| Formula | Symmetry | Theory | Remark | Result |
|---|---|---|---|---|
| ScBa2AsO6 | #225 | DFT-r2SCAN | - | average volume per atom 12.8 A^3/atom |
| Ga2CuMg6 | #189 | DFT-r2SCAN | metallic, and in good metals electrons carry most of the heat | K/G 1.72; longitudinal acoustic velocity 5.30 km s⁻¹; transverse elastic wave velocity vt 3.04 km s⁻¹; vm 3.37 km s⁻¹; Debye temperature 376 K; amorphous limit of the lattice thermal conductivity 0.89 W/m-K |
| GaAgP2Se6 | #163 | r2SCAN+SOC | - | spin-orbit-induced spin splitting in the valence band 0.00 meV; coefficient α of the SOC-induced valence-band spin splitting 0.00 eV Å; conduction band spin-splitting energy 0.00 meV; conduction band spin splitting parameter αc 0.00 eV Å |
| AlScZnS4 | #74 | DFT-r2SCAN | - | density of states effective mass for electrons 0.40 mₑ; effective density of states at the conduction band edge at room temperature 6.4e+18 cm⁻³; energy separation to the next conduction band 0.71 eV; effective mass of a hole (m*h) 0.63 mₑ; density of states effective mass of holes 0.89 mₑ; effective density of states for holes at room temperature 2.1e+19 cm⁻³ |
| Ga4InCu3Ca2 | #115 | DFT-r2SCAN | - | incompressibility 74 GPa |
| ZrZn2Sn | P4/mmm | DFT-r2SCAN | - | incompressibility 103 GPa |
| Ga3CuSr | #107 | DFT-r2SCAN | - | position of the reflectivity dip 400 nm; reflectivity at the dip 50 % |
| PdRuLa3 | #2 | DFT-r2SCAN | - | number of electrons in occupied 5d states per La atom 2.1; centre of gravity of the occupied La 5d states with respect to the Fermi energy -1.80 eV; number of electrons in occupied 4f states per La atom 0.2; centre of gravity of the occupied La 4f states with respect to the Fermi energy -1.85 eV; number of electrons in occupied 4d states per Ru atom 7.3; centre of gravity of the occupied Ru 4d states with respect to the Fermi energy -2.21 eV |